DFT results

crystal; space group; case; theory; remark; result; lab value
Nb3WNi4Si4; #6; biaxially strained by -2.4% in the (001) plane, cell otherwise fixed; PET-MAD-S 1.6 (machine-learned potential); -; "strain energy per atom 23.89 meV atom⁻¹; average in-plane stress (σxx + σyy)/2 (tensile > 0) -12.94 GPa"; -
ordered NbS0.5Se1.5; #156; -; PBE+D3(BJ); -; V/N 20.6 Å^3/atom; -
TaNbCN; Cm; -; MACE-MPA-0 (machine-learned potential); -; lowest Γ-point phonon frequency excluding acoustic modes (imaginary reported as negative) 98.22 1/cm; -
Sr2HfTiO6; P4/mmm; -; PBEsol; doubtful: the cells may differ in a second way, such as a distortion that only some of them made, so their differences needn't come from the stated change; ΔE relative to the Pmm2 configuration 0.645 meV atom⁻¹; -
ordered Ge0.5Si0.5O2; #14; -2.4% biaxial strain parallel to (010); PET-MAD-S 1.6 (machine-learned potential); -; "strain energy per atom 15.59 meV atom⁻¹; average in-plane stress (σxx + σyy)/2 (tensile > 0) -12.36 GPa"; -
TiNb; #65; -; PBEsol; -; bulk modulus 148 GPa; -
IrCuAl2; P63mc; +2.4% uniaxial strain along [1-100]; PBEsol; -; average lateral strain -0.665 %; -
Cd3Zn3C2Te2; Cmm2; -; PBEsol; doubtful: it includes the strain energy of another functional's geometry; formation energy per atom 0.49 eV atom⁻¹; -
ordered Sn0.25Si0.25Ge0.5; #156; -; PBE; -; lowest Γ-point phonon frequency excluding acoustic modes (imaginary reported as negative) 41.23 1/cm; -
ordered Si0.5Ge0.5; #62; uniaxial strain ∥ [010]: +3%, transverse dimensions constant; GFN1-xTB (tight binding); -; "strain energy per atom 8.263 meV atom⁻¹; uniaxial stress σ (positive in tension) 3.693 GPa"; -
PtNiCu6; P4/mmm; -; PBE; without LO-TO splitting; highest-frequency Γ mode without LO–TO splitting 241 1/cm; -
h-boron nitride; #194; -; HSE06@PBE; -; computed band gap Eg 4.81 eV; band gap = 5.9 eV (hexagonal)
SnSiN2O; #9; -; PBEsol; -; lowest Γ-point phonon frequency excluding acoustic modes (imaginary reported as negative) 112.7 1/cm; -
calcite-type GaBO3; R-3c; -; r2SCAN; -; "C33 297.3 GPa; C44 93.46 GPa; VRH Poisson's ratio 0.270; polycrystalline P-wave velocity 8.632 km/s; isotropic aggregate VS 4.849 km/s; elastic-constant Debye temperature TD 785.0 K"; -
CrFe3O6; #146; -; PBE; doubtful; CBM effective mass 2.84 mₑ; -
Mo7Ir3; #156; -; r2SCAN; -; near-Fermi-level density of states (DOS, window half-width ≈ 0.2 eV) 0.869 states/eV per atom; -
Mg2HgZnSe4; P4mm; -; PBEsol; -; lowest Γ-point phonon frequency excluding acoustic modes (imaginary reported as negative) -44.88 1/cm; -
antimony telluride; #62; uniaxially strained by +1.2% along [001]; PBE+D3(BJ); doubtful: the k-points may have missed a band edge, or a crossing of bands; computed band gap Eg 0.39 eV; unstrained Sb2Te3 (tetradymite, R-3m): band gap = 0.3 eV (298 K)
SnSi2GeS8; #3; -; MACE-MPA-0 (machine-learned potential); doubtful: it relaxed to a cell whose proportions differ from the given one's by over 8%; formation energy per atom -0.49 eV atom⁻¹; -
CsKSn2I6; P4/mmm; -; PBEsol; -; V/N 46.5 Å^3/atom; -
CuIn2Al3O8; #8; biaxially strained by +1.6% in the (001) plane, cell otherwise fixed; LDA; -; "near-Fermi-level density of states (DOS, window half-width ≈ 0.4 eV) 0.111 states/eV per atom; largest single-site spin moment (m_max) 0.076 μB"; -
GeSnO4; P-421m; -; PBEsol; -; formation energy per atom -1.75 eV atom⁻¹; -
NaHgP; #186; -; PBEsol; -; formation energy per atom -0.19 eV atom⁻¹; -
TiOS; #216; -; HSE06; -; computed lowest direct band-gap energy E_dir 1.330 eV; -